Simulation summary

| Compound | Case | Functional | Remark | Result |
|---|---|---|---|---|
| amorphous In-Ga oxide (In:Ga = 1:2) | O atom (bonded to 2 In and 2 Ga; 3.19 Å from the defect) at an O vacancy (charge +2; the missing O was bonded to 2 In and 1 Ga; nearest metals Ga at 2.2 Å, In at 2.5 Å, Ga at 2.5 Å, In at 2.9 Å and In at 3.5 Å) | HSE06 on r2SCAN geometries | such values missed their lab check; a learned potential made the glass | quadrupole coupling C_Q of ¹⁷O -3.23 MHz |
| Mo(110) (clean) | band of the in-plane vibration of H bonded to three Mo (the lower in wavenumber of 2 such; one mode per cell) at the reacting site after the step SiHMe3 → SiMe3* + H*, cell area 1.1 nm² | rev-vdW-DF2 | such values missed their lab check in r2SCAN+rVV10; the product may have lower forms | harmonic wavenumber 750 cm-1 |
| reactant complex of the gas-phase abstraction Cu(hfac)(cod) + OH → Cu(cyclo[CH2CH2CHCHCH2CHCHCH])(hfac) + H2O | doublet; cod: 1,5-cyclooctadiene, hfac: hexafluoroacetylacetonate | PW6B95-D3(BJ)//ωB97X-D3(BJ) | not checked against measurements | enthalpy at 298 K relative to the separated reactants -143.1 kJ/mol |
| interstitial Re in amorphous W39Si23N38 | geometry-optimized from the largest cavities, site average | r2SCAN meta-GGA | this method missed its lab check; a learned potential made the glass; the glass settled further at some sites; single hops understate the barrier to diffusion | barrier of the easiest single hop 1.65 eV; solution energy at the easiest hop's saddle (against bulk Re) 2.51 eV |
| amorphous Al2O3 surface with an F coverage of 7.2 nm⁻² | ligand transfer F* + Ga(CH3)3 → CH3* + GaF(CH3)2, which hands CH3 to a top Al atom (originally bonded to 2 O and 2 F), 1.11 nm² surface cell | r2SCAN+rVV10 | one patch of a glass that a learned potential made; the surface is metastable, as it has a lower form | length of the new C-Al bond in the product 1.92 Å |
| cadmium(II) telluride | As at the Te position complexed with As at the Te position, charge +2, atom: As with 1 As at 2.45 Å, 2 Cd at 2.63 to 2.86 Å and 1 Te at 2.71 Å, part of the defect | HSE06 ΔSCF on r2SCAN geometries | such values missed their lab check | core-level As 3d binding-energy shift (relative to As on Te's site at charge -1) 2.28 eV |
| Sr adatom on a free-standing GaS monolayer containing a single top-layer S vacancy | TS for passing through the sheet | r2SCAN+rVV10 | - | height above the sheet's mid-plane 0.28 Å; Bader charge of Sr 1.42 e; Hirshfeld moment of Sr 0.00 μB; net spin moment 0.0 μB; shortest Sr-Ga distance 2.79 Å; shortest Sr-S distance 2.89 Å |
| NbCl5(thf) → NbCl5 + thf in the gas phase | thf: tetrahydrofuran | B2GP-PLYP-D3(BJ)//ωB97X-D3(BJ) | not checked against measurements | bond dissociation energy at 0 K 1.08 eV |
| single H adatom on the Rh(110) surface | - | GGA-PBEsol | not checked against measurements | adsorption energy from the free atom (negative if bound) -2.932 eV |
| amorphous indium gallium oxide with an atomic In:Ga ratio of 1:5 | Ga atom (bonded to 4 O; 3.26 Å from the defect) at an O vacancy (charge 0; the missing O was bonded to 3 Ga; nearest metals Ga at 1.4 Å, Ga at 1.7 Å, Ga at 2.8 Å, Ga at 3.1 Å and Ga at 3.3 Å) | LAK on r2SCAN geometries | such values missed their lab check; a learned potential made the glass; includes a lasting rearrangement of the glass; the sign means little, as η is near 1 | quadrupole coupling C_Q of ⁷¹Ga 18.9 MHz |
| a-In–Ga–Zn–O with cation ratio In:Ga:Zn = 10:1:1 | O atom (bonded to 3 In and 1 Zn at 2.00 to 2.28 Å), non-defective cell, melt-quench realization 7 | HSE06 on r2SCAN geometries | such values missed their lab check; a learned potential made the glass | quadrupole coupling C_Q of ¹⁷O 2.53 MHz |
| α-cristobalite SiO2(101) with a single-silanol density of 4.9 nm⁻² | band of the Si-O stretch of OH bonded to Hf and Si (one mode per cell) at the reacting site before the step O-HfCl3* + H2O2 → O-HfCl2(OOH)* + HCl (earlier: HfCl4 binds at O-H and loses Cl as HCl), cell area 1.6 nm² | GGA-PBEsol | such values missed their lab check in r2SCAN+rVV10; less sure, as it couples to atoms that were held | harmonic wavenumber 807 cm-1 |
| 4H-carborundum | C antisite on the Si site complexed with a vacant Si site, Si_h–Si_k site pair, M(q = -1) = 3 μ_B, M(q = -2) = 2 μ_B | HSE06 + one-dimensional multiphonon theory | the spin is unsure; from an extrapolated curve; such values missed their lab check badly, and real capture can be far faster | direct multiphonon capture cross-section at 300 K (electron capture at charge -1) 3.6e-19 cm²; direct multiphonon capture cross-section at 150 K (electron capture at charge -1) 8.8e-20 cm²; direct multiphonon capture cross-section at 450 K (electron capture at charge -1) 8.4e-19 cm²; direct multiphonon capture coefficient at 300 K (electron capture at charge -1) 7.2e-12 cm³/s; activation energy of the capture cross-section near 300 K (electron capture at charge -1) 0.05 eV |
| O vacancy near the interface of a-HfO2 on ML WSe2 | in a-HfO2, 5.2 Å from interface 1, site bonded to 4 Hf, EF at the monolayer WSe2 VBM, referenced to molecular O2 | HSE06+D3(BJ) | one site in one model; a nearby site is lower; a lower state of another sort isn't counted; a lower structure may be missing; not checked against measurements | formation energy (charge +2) 3.72 eV |
| interstitial In in amorphous Ta40W35Si25 | geometry-optimized from the largest cavities, site average | PBEsol on r2SCAN geometries | not checked against measurements; a learned potential made the glass; an estimate, as the glass settled further at some sites | solution energy (against bulk In) 2.00 eV |
| WOCl4* dissociation into WCl4* and O* on the Si-terminated (112) surface of tetragonal WSi2 with 7.2 preadsorbed H atoms per nm² | surface cell area 1.24 nm² | r2SCAN+rVV10//rev-vdW-DF2 | the same calculation in rev-vdW-DF2 missed its lab check on clean surfaces' barriers; the layer rearranges into a higher form than its reference, and a lower one may exist; the clean surface was searched harder than the layer; DFT didn't follow the whole path; it binds differently on the clean surface | energy of the transition state less that on the clean surface, both relative to the gas 1.00 eV |